Simulation summary

[PBEsol on r2SCAN geometries] added Mg atom in a-TaC, relaxed from the largest voids, mean over sites (remark: the same calculation in r2SCAN missed its lab check; a learned potential made the glass; the glass settled further at some sites; other atoms move most in some hops; single hops understate the barrier to diffusion): barrier of the easiest single hop = 1.90 eV, solution energy at the easiest hop's saddle (against bulk Mg) = 1.00 eV
[RPBE on r2SCAN geometries] added Re atom in a-TaN, relaxed from the largest voids, mean over sites (remark: the same calculation in r2SCAN missed its lab check; a learned potential made the glass; the glass settled further at some sites; single hops understate the barrier to diffusion): barrier of the easiest single hop = 1.84 eV, solution energy at the easiest hop's saddle (against bulk Re) = 3.33 eV
[RPBE on r2SCAN geometries] added Cu atom in a-Ta75Si25, relaxed from the largest voids, mean over sites (remark: the same calculation in r2SCAN missed its lab check; a learned potential made the glass; some hops don't start from their lowest state; single hops understate the barrier to diffusion): barrier of the easiest single hop = 0.87 eV, solution energy at the easiest hop's saddle (against bulk Cu) = 1.67 eV
[RPBE on r2SCAN geometries] added Cu atom in a-Zr41Si11N48, relaxed from the largest voids, mean over sites (remark: the same calculation in r2SCAN missed its lab check; a learned potential made the glass; other atoms move most in some hops; single hops understate the barrier to diffusion): barrier of the easiest single hop = 0.56 eV, solution energy at the easiest hop's saddle (against bulk Cu) = 1.31 eV
[RPBE on r2SCAN geometries] an extra Sb atom in amorphous Ti42C17N41, relaxed from the largest voids, mean over sites (remark: the same calculation in r2SCAN missed its lab check; a learned potential made the glass; some hops end in hardly any well; single hops understate the barrier to diffusion): barrier of the easiest single hop = 1.61 eV, solution energy at the easiest hop's saddle (against bulk Sb) = 3.44 eV
[RPBE on r2SCAN geometries] added Mg atom in a-Ru50Ta50, relaxed from the largest voids, mean over sites (remark: the same calculation in r2SCAN missed its lab check; a learned potential made the glass; other atoms move most in some hops; single hops understate the barrier to diffusion): barrier of the easiest single hop = 1.51 eV
[PBEsol on r2SCAN geometries] an extra Ge atom in amorphous Ta2N, relaxed from the largest voids, mean over sites (remark: the same calculation in r2SCAN missed its lab check; a learned potential made the glass; the glass settled further at some sites; other atoms move most in some hops; single hops understate the barrier to diffusion): barrier of the easiest single hop = 2.36 eV, solution energy at the easiest hop's saddle (against bulk Ge) = 1.70 eV
[PBEsol on r2SCAN geometries] an extra Rh atom in amorphous W4N, relaxed from the largest voids, mean over sites (remark: the same calculation in r2SCAN missed its lab check; a learned potential made the glass; single hops understate the barrier to diffusion): barrier of the easiest single hop = 1.94 eV, solution energy at the easiest hop's saddle (against bulk Rh) = 2.26 eV
[PBEsol on r2SCAN geometries] added Cu atom in a-Ti38B25N37, relaxed from the largest voids, mean over sites (remark: the same calculation in r2SCAN missed its lab check; a learned potential made the glass; the glass settled further at some sites; single hops understate the barrier to diffusion): barrier of the easiest single hop = 0.99 eV, solution energy at the easiest hop's saddle (against bulk Cu) = 1.68 eV
[RPBE on r2SCAN geometries] added Zn atom in a-Ta50Si20N30, relaxed from the largest voids, mean over sites (remark: the same calculation in r2SCAN missed its lab check; a learned potential made the glass; some hops don't start from their lowest state; some hops end in hardly any well; single hops understate the barrier to diffusion): barrier of the easiest single hop = 1.07 eV, solution energy at the easiest hop's saddle (against bulk Zn) = 1.93 eV
[PBEsol on r2SCAN geometries] added Au atom in a-Ta75Si25, relaxed from the largest voids, mean over sites (remark: the same calculation in r2SCAN missed its lab check; a learned potential made the glass; single hops understate the barrier to diffusion): barrier of the easiest single hop = 0.81 eV, solution energy at the easiest hop's saddle (against bulk Au) = 2.13 eV
[PBEsol on r2SCAN geometries] added Ta atom in a-Ta50Si20N30, relaxed from the largest voids, mean over sites (remark: the same calculation in r2SCAN missed its lab check; a learned potential made the glass; other atoms move most in some hops; some hops don't start from their lowest state; single hops understate the barrier to diffusion): barrier of the easiest single hop = 1.88 eV, solution energy at the easiest hop's saddle (against bulk Ta) = 1.79 eV
[DFT (r2SCAN)] added Sb atom in a-Zr61Ni39, relaxed from the largest voids, mean over sites (remark: this method missed its lab check; a learned potential made the glass; single hops understate the barrier to diffusion): barrier of the easiest single hop = 1.26 eV
[RPBE on r2SCAN geometries] added La atom in a-Ta50Si20N30, relaxed from the largest voids, mean over sites (remark: the same calculation in r2SCAN missed its lab check; a learned potential made the glass; some hops end in hardly any well; single hops understate the barrier to diffusion): barrier of the easiest single hop = 1.25 eV, solution energy at the easiest hop's saddle (against bulk La) = 2.32 eV
[PBEsol on r2SCAN geometries] added Ru atom in a-Ti42C17N41, relaxed from the largest voids, mean over sites (remark: the same calculation in r2SCAN missed its lab check; a learned potential made the glass; single hops understate the barrier to diffusion): barrier of the easiest single hop = 1.37 eV, solution energy at the easiest hop's saddle (against bulk Ru) = 1.85 eV
[DFT (r2SCAN)] an extra Si atom in amorphous Ta4N, relaxed from the largest voids, mean over sites (remark: this method missed its lab check; a learned potential made the glass; single hops understate the barrier to diffusion): barrier of the easiest single hop = 2.20 eV, solution energy at the easiest hop's saddle (against bulk Si) = 0.81 eV
[RPBE on r2SCAN geometries] an extra Ru atom in amorphous TaC, relaxed from the largest voids, mean over sites (remark: the same calculation in r2SCAN missed its lab check; a learned potential made the glass; the glass settled further at some sites; other atoms move most in some hops; single hops understate the barrier to diffusion): barrier of the easiest single hop = 1.27 eV, solution energy at the easiest hop's saddle (against bulk Ru) = 1.09 eV
[PBEsol on r2SCAN geometries] added Mo atom in a-Ir45Ta55, relaxed from the largest voids, mean over sites (remark: the same calculation in r2SCAN missed its lab check; a learned potential made the glass; single hops understate the barrier to diffusion): barrier of the easiest single hop = 1.62 eV
[PBEsol on r2SCAN geometries] added Ti atom in a-Ti42Si8N50, relaxed from the largest voids, mean over sites (remark: the same calculation in r2SCAN missed its lab check; a learned potential made the glass; single hops understate the barrier to diffusion): barrier of the easiest single hop = 1.52 eV, solution energy at the easiest hop's saddle (against bulk Ti) = -0.53 eV
[PBEsol on r2SCAN geometries] an extra Li atom in amorphous W2N, relaxed from the largest voids, mean over sites (remark: the same calculation in r2SCAN missed its lab check; a learned potential made the glass; the glass settled further at some sites; some hops don't start from their lowest state; a lower path may be missing; single hops understate the barrier to diffusion): barrier of the easiest single hop = 1.39 eV, solution energy at the easiest hop's saddle (against bulk Li) = 0.44 eV
[RPBE on r2SCAN geometries] an extra Mo atom in amorphous Ti42Si8N50, relaxed from the largest voids, mean over sites (remark: the same calculation in r2SCAN missed its lab check; a learned potential made the glass; other atoms move most in some hops; single hops understate the barrier to diffusion): barrier of the easiest single hop = 1.40 eV, solution energy at the easiest hop's saddle (against bulk Mo) = 2.34 eV
[PBEsol on r2SCAN geometries] an extra Mo atom in amorphous Cu50Ta50, relaxed from the largest voids, mean over sites (remark: the same calculation in r2SCAN missed its lab check; a learned potential made the glass; single hops understate the barrier to diffusion): barrier of the easiest single hop = 0.92 eV
[PBEsol on r2SCAN geometries] an extra Au atom in amorphous W2C, relaxed from the largest voids, mean over sites (remark: the same calculation in r2SCAN missed its lab check; a learned potential made the glass; the glass settled further at some sites; single hops understate the barrier to diffusion): barrier of the easiest single hop = 2.19 eV, solution energy at the easiest hop's saddle (against bulk Au) = 4.13 eV
[RPBE on r2SCAN geometries] added Al atom in a-Ta50C25N25, relaxed from the largest voids, mean over sites (remark: the same calculation in r2SCAN missed its lab check; a learned potential made the glass; the glass settled further at some sites; single hops understate the barrier to diffusion): barrier of the easiest single hop = 1.76 eV, solution energy at the easiest hop's saddle (against bulk Al) = 2.04 eV
[PBEsol on r2SCAN geometries] an extra Ag atom in amorphous W2C, relaxed from the largest voids, mean over sites (remark: the same calculation in r2SCAN missed its lab check; a learned potential made the glass; the glass settled further at some sites; single hops understate the barrier to diffusion): barrier of the easiest single hop = 2.56 eV, solution energy at the easiest hop's saddle (against bulk Ag) = 4.80 eV
[PBEsol on r2SCAN geometries] added B atom in a-Ru50Ta50, relaxed from the largest voids, mean over sites (remark: the same calculation in r2SCAN missed its lab check; a learned potential made the glass; single hops understate the barrier to diffusion): barrier of the easiest single hop = 1.16 eV
[DFT (r2SCAN)] added Cu atom in a-Ta2N, relaxed from the largest voids, mean over sites (remark: this method missed its lab check; a learned potential made the glass; the glass settled further at some sites; single hops understate the barrier to diffusion): barrier of the easiest single hop = 1.67 eV, solution energy at the easiest hop's saddle (against bulk Cu) = 1.67 eV
[RPBE on r2SCAN geometries] added Hf atom in a-TaN, relaxed from the largest voids, mean over sites (remark: the same calculation in r2SCAN missed its lab check; a learned potential made the glass; single hops understate the barrier to diffusion): barrier of the easiest single hop = 2.01 eV, solution energy at the easiest hop's saddle (against bulk Hf) = 1.47 eV
[PBEsol on r2SCAN geometries] an extra Au atom in amorphous TaN, relaxed from the largest voids, mean over sites (remark: the same calculation in r2SCAN missed its lab check; a learned potential made the glass; a lower path may be missing; single hops understate the barrier to diffusion): barrier of the easiest single hop = 3.14 eV, solution energy at the easiest hop's saddle (against bulk Au) = 3.59 eV
[DFT (r2SCAN)] an extra Ru atom in amorphous Ti37Al27C36, relaxed from the largest voids, mean over sites (remark: this method missed its lab check; a learned potential made the glass; the glass settled further at some sites; single hops understate the barrier to diffusion): barrier of the easiest single hop = 1.00 eV, solution energy at the easiest hop's saddle (against bulk Ru) = 0.00 eV
[DFT (r2SCAN)] an extra Rh atom in amorphous Ru46W28N26, relaxed from the largest voids, mean over sites (remark: this method missed its lab check; a learned potential made the glass; the glass settled further at some sites; single hops understate the barrier to diffusion): barrier of the easiest single hop = 1.23 eV, solution energy at the easiest hop's saddle (against bulk Rh) = 1.74 eV
[PBEsol on r2SCAN geometries] added Sn atom in a-Ta75Si25, relaxed from the largest voids, mean over sites (remark: the same calculation in r2SCAN missed its lab check; a learned potential made the glass; single hops understate the barrier to diffusion): barrier of the easiest single hop = 1.42 eV, solution energy at the easiest hop's saddle (against bulk Sn) = 3.33 eV